Computed values

A neutral selenium-site vacancy (V_Se) (site 1 of 2) in trigonal Cd5ZnS2Se4 (P31m) (36-atom cell, from the pure elements) was studied in WC (remark: doubtful: it includes the strain energy of another functional's geometry), where its defect formation energy equals 3.06 eV.
Within LDA, the (1 1 0) face of tetragonal Sc5CoAg4 (P4/mmm) (4.6 Å film) (remark: doubtful: it includes the strain energy of another functional's geometry) is found to have a surface energy of 1.46 J m-2.